Computed values

HSE06 run on cubic MgPd2Al in Fm-3m (remark: doubtful: it includes the strain energy of another functional's geometry) finished: energy of formation = -0.98 eV per atom
optB86b-vdW run on tetragonal Sr2Pt2GaGe in P4mm finished: energy of formation = -0.72 eV per atom
HSE06 run on CdLaAg2 in R-3m finished: energy of formation = -0.30 eV per atom
optB86b-vdW run on rhombohedral MgLa2ZrO6 in R3 (remark: doubtful) finished: energy of formation = -3.57 eV per atom
HSE06 run on rhombohedral In5Ga2P3As4 in R3m finished: energy of formation = -0.34 eV per atom
LDA run on rhombohedral In4AlP2Sb3 in R3m finished: energy of formation = -0.14 eV per atom
PBEsol+D3(BJ) run on hexagonal gallium monoselenide in P63/mmc, started as NiAs type (remark: doubtful: it includes the strain energy of another functional's geometry) finished: energy of formation = -0.41 eV per atom [experiment: GaSe (phase not stated): formation enthalpy -146.4 kJ/mol (298 K)]
TM run on rhombohedral bismuth scandium oxide in R3c finished: energy of formation = -2.49 eV per atom